Simulation summary

* gas-phase abstraction Ru(cymene)(chd) + OH → Ru(cyclo[C(C(CH3)2)CHCHC(CH3)CHCH])(chd) + H2O, chd: 1,3-cyclohexadiene, cymene: p-cymene: ωB97M-V//ωB97X-D3(BJ) (remark: this method missed its lab check on activation energies) enthalpy of the doublet transition state relative to the separated reactants at 298 K -43.1 kJ mol⁻¹
* GaN:O (P63mc, [O] = 1.2×10²¹ cm⁻³, 2.78% of N sites), neutral dopants in a periodic supercell, undoped r2SCAN lattice parameters, without SOC: TASK on r2SCAN geometries (remark: not checked against measurements) computed undoped host band gap 2.987 eV
* gas-phase reaction Ir(CO)3 → Ir(CO)2 + CO: a collision-limit estimate on PBE0-D3(BJ) (remark: not checked against measurements; spin-orbit coupling is treated only roughly) log10 of the upper-bound first-order rate constant (s⁻¹) in the high-pressure limit at 200 °C -0.6, log10 of the upper-bound first-order rate constant (s⁻¹) in the high-pressure limit at 300 °C 2.4, log10 of the upper-bound first-order rate constant (s⁻¹) in the high-pressure limit at 400 °C 4.5
* the reaction CH3CH2CHC* → CH3CHCHC* + H* on Ru(0001): RPBE//rev-vdW-DF2 transition-state energy relative to the adsorbed reactant 0.85 eV
* P21/c-phase HfO2 doped with molybdenum (12.5% of cation sites), charge-balanced by cation vacancies (6.25% of cation sites), fully relaxed, single Hf26Mo4O64 SQS: r²SCAN (remark: not checked against measurements) min(apc, bpc, cpc) 5.081 Å, median of the three pseudocubic lattice parameters 5.155 Å, longest pseudocubic axis 5.323 Å
* a single Mo adatom on Mo(110) with Sn in a quarter of its top layer: transition-state theory on PBEsol with r2SCAN+rVV10's prefactor (remark: not checked against measurements; the added element's arrangement is assumed) single-path hopping rate in the most favourable direction at 25 °C 6.9e-16 s⁻¹, single-path hopping rate in the most favourable direction at 100 °C 2.6e-10 s⁻¹, single-path hopping rate in the most favourable direction at 250 °C 0.00060 s⁻¹, single-path hopping rate in the most favourable direction at 400 °C 2.0 s⁻¹
* Cu (space group No. 225), In-Rh complex formed by replacing two Cu atoms with one In and one Rh, 108-atom host supercell: PBEsol on rescaled r2SCAN geometries (remark: the same calculation in r2SCAN missed its lab check on indium's pairs in Cu and Ag) binding energy Eb in the most energetically favorable arrangement identified (positive values indicate attraction) 0.128 eV
* a-InGaO (In:Ga = 1:5), Ga atom (bonded to 4 O and 1 H; to 4 O without the defect; 1.83 Å from the defect) at interstitial H (charge -1; as H on metal; nearest metals Ga at 1.7 Å, Ga at 1.8 Å, Ga at 2.3 Å, Ga at 2.8 Å and In at 3.3 Å): LAK on r2SCAN geometries (remark: such values missed their lab check; a learned potential made the glass; usually not the lowest form at this charge) gallium-71 quadrupolar coupling C_Q -18.6 MHz
* single Cu adatom at a close-packed step on the Ir(100) surface: GGA-PBEsol (remark: the same calculation in r2SCAN+rVV10 missed its lab check on barriers) upper-terrace diffusion barrier (hopping) 0.742 eV, diffusion barrier for hopping along the lower step edge 0.626 eV, step-down diffusion barrier via the hopping mechanism, relative to the upper-edge site 0.955 eV, Ehrlich–Schwoebel barrier for hopping (step-descent saddle energy minus terrace saddle energy) 0.200 eV
* gas-phase ion-pair formation e⁻ + SiCl2(OMe) → SiCl2⁻ + OCH3⁺ (rearranged) + e⁻: ωB97M-V//ωB97X-D3(BJ) (remark: not checked against measurements) thermochemical threshold at 0 K 8.94 eV
* Al(iPr-amd)(CH3) adsorbed on Al-terminated θ-CuAl2(001), iPr-amd: N,N'-diisopropylacetamidinate: rev-vdW-DF2 shortest Al-Cu distance (adsorbate Al, surface Cu) 2.58 Å, d_min(Al_ads-Al_surf) 2.75 Å, shortest C-Al distance (adsorbate C, surface Al) 2.18 Å, shortest N-Al distance (adsorbate N, surface Al) 1.94 Å, maximum Al-C bond length within the adsorbate 2.52 Å, maximum C-C bond length within the adsorbate 1.53 Å
* zinc-blende SiGe (space group F-43m), interstitial vanadium (V, which isn't a vacancy), an ordered alloy, in its lowest form at each charge: DD-r2SCAN (remark: the spin is unsure; not checked against measurements) defect relaxation volume for q = 0 4.0 Å³, dE_f/dε for biaxial strain in the (001) plane, tension positive, q = 0 -28 meV/%, strain derivative of the defect formation energy for uniaxial stress along [110] (tensile strain positive), charge state 0, minimum over defect orientations -21 meV/%, highest slope of formation energy vs. tensile strain among defect orientations, uniaxial stress along [110], charge 0 -7 meV/%